Simulation summary

Crystal & Space group & Case & Functional & Remark & Result \\
\hline
alpha-quartz silicon dioxide & - & Vac_Si–Vac_O pair, charge +1, spin 1/2, about C1 symmetry, nucleus: O with 2 Si at 1.58 to 1.62 Å, 2.39 Å from the atom with the most spin & PBEsol on HSE06 geometries & this charge is never the stable one & isotropic ¹⁷O hyperfine coupling a -6.65 MHz; axial ¹⁷O hyperfine coupling b (A∥ = a + 2b) -10.6 MHz; quadrupole coupling eQVzz/h of ¹⁷O -4.46 MHz; net spin on the atom (in its Voronoi cell) 0.061 electrons \\
monoclinic hafnia & - & N_i–Si_Hf pair, charge 0, spin 1/2, about C1 symmetry, nucleus: O with 1 Si at 1.68 Å and 2 Hf at 2.14 to 2.20 Å, 2.68 Å from the atom with the most spin & PBEsol on HSE06 geometries & this charge is never the stable one & isotropic ¹⁷O hyperfine coupling a -4.10 MHz; axial ¹⁷O hyperfine coupling b (A∥ = a + 2b) -2.87 MHz; quadrupole coupling eQVzz/h of ¹⁷O -3.42 MHz; net spin on the atom (in its Voronoi cell) 0.017 electrons \\
α-aluminum oxide & - & In_Al, charge -1, spin 1/2, about C3 symmetry, nucleus: O with 3 Al at 1.82 to 1.93 Å and 1 In at 2.34 Å, 2.34 Å from the atom with the most spin, mean of 3 alike & DD-PBE0 on HSE06 geometries & this charge is never the stable one & isotropic ¹⁷O hyperfine coupling a -30.9 MHz; axial ¹⁷O hyperfine coupling b (A∥ = a + 2b) -3.18 MHz; quadrupole coupling eQVzz/h of ¹⁷O 2.48 MHz; net spin on the atom (in its Voronoi cell) 0.023 electrons \\
ordered Hf0.5Zr0.5O2 & Pc, no. 7 & Cu_Hf, polar orthorhombic phase, Hf and Zr in alternate (001) planes, charge +1, spin 2, about C1 symmetry, nucleus: O with 1 Cu at 2.04 Å, 1 Zr at 2.38 Å and 1 Hf at 2.39 Å, 2.04 Å from the atom with the most spin, mean of 2 alike & HSE & this charge is never the stable one; a lower, rearranged state exists & isotropic ¹⁷O hyperfine coupling a -22.8 MHz; axial ¹⁷O hyperfine coupling b (A∥ = a + 2b) -30.1 MHz; quadrupole coupling eQVzz/h of ¹⁷O -13.5 MHz; field-gradient asymmetry η 0.28; net spin on the atom (in its Voronoi cell) 0.971 electrons; net s spin on the atom (in its PAW sphere) 0.018 electrons \\
zircon-type hafnium orthosilicate & - & H_i–Vac_Hf pair, charge 0, spin 1/2, about C1 symmetry, nucleus: O with 1 Si at 1.70 Å and 1 Hf at 2.40 Å, with the most spin & PBEsol on HSE06 geometries & this charge is never the stable one & isotropic ¹⁷O hyperfine coupling a -17.3 MHz; axial ¹⁷O hyperfine coupling b (A∥ = a + 2b) -90.7 MHz; quadrupole coupling eQVzz/h of ¹⁷O -9.23 MHz; net spin on the atom (in its Voronoi cell) 0.624 electrons \\
beta-Ga2O3 & C2/m & Mg on Ga's site next to interstitial H, charge +1, spin 1/2, on the Ga site with 6 O at a mean 2.00 Å, about C1 symmetry, nucleus: O with 3 Ga at 1.84 to 1.97 Å, 3.04 Å from the atom with the most spin & PBEsol on HSE06 geometries & - & isotropic ¹⁷O hyperfine coupling a -4.51 MHz; axial ¹⁷O hyperfine coupling b (A∥ = a + 2b) -9.02 MHz; quadrupole coupling eQVzz/h of ¹⁷O 3.96 MHz; net spin on the atom (in its Voronoi cell) 0.057 electrons \\
bixbyite indium(III) oxide & Ia-3, no. 206 & H_i–Vac_In pair, charge -1, spin 1/2, on the In site with 6 O at a mean 2.19 Å, about C1 symmetry, nucleus: O with 4 In at 2.17 to 2.26 Å, 2.67 Å from the atom with the most spin & PBEsol on HSE06 geometries & this charge is never the stable one & isotropic ¹⁷O hyperfine coupling a -6.75 MHz; axial ¹⁷O hyperfine coupling b (A∥ = a + 2b) -17.8 MHz; quadrupole coupling eQVzz/h of ¹⁷O -1.18 MHz; net spin on the atom (in its Voronoi cell) 0.110 electrons \\
monoclinic zirconium dioxide & P21/c, no. 14 & C_O, charge +1, spin 1/2, on the O site with 3 Zr at a mean 2.09 Å, about C1 symmetry, nucleus: O with 4 Zr at 2.12 to 2.30 Å, 2.6 Å from the atom with the most spin & DD-PBE0 on HSE06 geometries & this charge is never the stable one & isotropic ¹⁷O hyperfine coupling a -8.85 MHz; axial ¹⁷O hyperfine coupling b (A∥ = a + 2b) -3.14 MHz; net spin on the atom (in its Voronoi cell) 0.024 electrons \\